| Compound | System | Method | Remark | Result |
|---|---|---|---|---|
| zinc–palladium neutral-atom pair in isolation | lowest electronic state found, classical scattering by the repulsive part of the potential, by centre-of-mass energy | scalar-relativistic ωB97M-V | not checked against measurements | momentum-transfer cross section (at 100 eV) 4.28 Å²; momentum-transfer cross section (at 300 eV) 2.69 Å²; momentum-transfer cross section (at 1000 eV) 1.46 Å²; momentum-transfer cross section (at 3000 eV) 0.793 Å² |
| sulfur–lanthanum neutral-atom pair in isolation | lowest electronic state found, classical scattering by the repulsive part of the potential, by centre-of-mass energy | scalar-relativistic PBE0 | not checked against measurements | momentum-transfer cross section (at 100 eV) 4.63 Å²; momentum-transfer cross section (at 300 eV) 2.77 Å²; momentum-transfer cross section (at 1000 eV) 1.36 Å²; momentum-transfer cross section (at 3000 eV) 0.656 Å² |
| gallium–rubidium neutral-atom pair in isolation | lowest electronic state found, classical scattering by the repulsive part of the potential, by centre-of-mass energy | scalar-relativistic LDA | not checked against measurements | momentum-transfer cross section (at 100 eV) 4.21 Å²; momentum-transfer cross section (at 300 eV) 2.53 Å²; momentum-transfer cross section (at 1000 eV) 1.40 Å²; momentum-transfer cross section (at 3000 eV) 0.731 Å² |
| an isolated pair of neutral Ge and La atoms | lowest electronic state found, classical scattering by the repulsive part of the potential, by centre-of-mass energy | scalar-relativistic LDA | not checked against measurements | momentum-transfer cross section (at 100 eV) 4.97 Å²; momentum-transfer cross section (at 300 eV) 3.08 Å²; momentum-transfer cross section (at 1000 eV) 1.70 Å²; momentum-transfer cross section (at 3000 eV) 0.898 Å² |
| tantalum–bismuth neutral-atom pair in isolation | lowest electronic state found, classical scattering by the repulsive part of the potential, by centre-of-mass energy | scalar-relativistic r2SCAN | not checked against measurements | momentum-transfer cross section (at 100 eV) 6.08 Å²; momentum-transfer cross section (at 300 eV) 3.96 Å²; momentum-transfer cross section (at 1000 eV) 2.31 Å²; momentum-transfer cross section (at 3000 eV) 1.34 Å² |
| an isolated pair of neutral Ti and Ir atoms | lowest electronic state found, classical scattering by the repulsive part of the potential, by centre-of-mass energy | scalar-relativistic MP2 | not checked against measurements; far from CCSD(T), as second order isn't enough | momentum-transfer cross section (at 100 eV) 3.92 Å²; momentum-transfer cross section (at 300 eV) 2.62 Å²; momentum-transfer cross section (at 1000 eV) 1.52 Å²; momentum-transfer cross section (at 3000 eV) 0.824 Å² |
| boron–cadmium neutral-atom pair in isolation | lowest electronic state found, classical scattering by the repulsive part of the potential, by centre-of-mass energy | scalar-relativistic MP2 | not checked against measurements | momentum-transfer cross section (at 100 eV) 2.47 Å²; momentum-transfer cross section (at 300 eV) 1.42 Å²; momentum-transfer cross section (at 1000 eV) 0.658 Å²; momentum-transfer cross section (at 3000 eV) 0.281 Å² |
| an isolated pair of neutral Na and Sr atoms | lowest electronic state found, classical scattering by the repulsive part of the potential, by centre-of-mass energy | scalar-relativistic PBE0 | not checked against measurements | momentum-transfer cross section (at 100 eV) 3.48 Å²; momentum-transfer cross section (at 300 eV) 1.90 Å²; momentum-transfer cross section (at 1000 eV) 0.935 Å²; momentum-transfer cross section (at 3000 eV) 0.423 Å² |
| selenium–cadmium neutral-atom pair in isolation | lowest electronic state found, classical scattering by the repulsive part of the potential, by centre-of-mass energy | scalar-relativistic MP2 | not checked against measurements | momentum-transfer cross section (at 100 eV) 4.54 Å²; momentum-transfer cross section (at 300 eV) 2.96 Å² |
| vanadium–lutetium neutral-atom pair in isolation | lowest electronic state found, classical scattering by the repulsive part of the potential, by centre-of-mass energy | scalar-relativistic r2SCAN | not checked against measurements | momentum-transfer cross section (at 100 eV) 3.90 Å²; momentum-transfer cross section (at 300 eV) 2.52 Å²; momentum-transfer cross section (at 1000 eV) 1.45 Å²; momentum-transfer cross section (at 3000 eV) 0.784 Å² |
| beryllium–cesium neutral-atom pair in isolation | lowest electronic state found, classical scattering by the repulsive part of the potential, by centre-of-mass energy | scalar-relativistic PBE0 | not checked against measurements | momentum-transfer cross section (at 100 eV) 2.93 Å²; momentum-transfer cross section (at 300 eV) 1.49 Å²; momentum-transfer cross section (at 1000 eV) 0.645 Å²; momentum-transfer cross section (at 3000 eV) 0.261 Å² |
| an isolated pair of neutral Sc and La atoms | lowest electronic state found, classical scattering by the repulsive part of the potential, by centre-of-mass energy | scalar-relativistic r2SCAN | not checked against measurements | momentum-transfer cross section (at 100 eV) 4.64 Å²; momentum-transfer cross section (at 300 eV) 2.84 Å²; momentum-transfer cross section (at 1000 eV) 1.46 Å²; momentum-transfer cross section (at 3000 eV) 0.753 Å² |
| cadmium–antimony neutral-atom pair in isolation | lowest electronic state found, classical scattering by the repulsive part of the potential, by centre-of-mass energy | scalar-relativistic LDA | not checked against measurements | momentum-transfer cross section (at 100 eV) 5.39 Å²; momentum-transfer cross section (at 300 eV) 3.55 Å²; momentum-transfer cross section (at 1000 eV) 2.01 Å²; momentum-transfer cross section (at 3000 eV) 1.09 Å² |
| zirconium–mercury neutral-atom pair in isolation | lowest electronic state found, classical scattering by the repulsive part of the potential, by centre-of-mass energy | scalar-relativistic Hartree-Fock | not checked against measurements | momentum-transfer cross section (at 100 eV) 5.49 Å²; momentum-transfer cross section (at 300 eV) 3.50 Å²; momentum-transfer cross section (at 1000 eV) 2.03 Å²; momentum-transfer cross section (at 3000 eV) 1.12 Å² |
| silicon–selenium neutral-atom pair in isolation | lowest electronic state found, classical scattering by the repulsive part of the potential, by centre-of-mass energy | scalar-relativistic CCSD(T) | not checked against measurements | momentum-transfer cross section (at 100 eV) 3.44 Å²; momentum-transfer cross section (at 300 eV) 1.96 Å²; momentum-transfer cross section (at 1000 eV) 0.991 Å²; momentum-transfer cross section (at 3000 eV) 0.458 Å² |
| an isolated pair of neutral Na and K atoms | lowest electronic state found, classical scattering by the repulsive part of the potential, by centre-of-mass energy | scalar-relativistic PBE0 | not checked against measurements | momentum-transfer cross section (at 100 eV) 2.93 Å²; momentum-transfer cross section (at 300 eV) 1.48 Å²; momentum-transfer cross section (at 1000 eV) 0.682 Å²; momentum-transfer cross section (at 3000 eV) 0.277 Å² |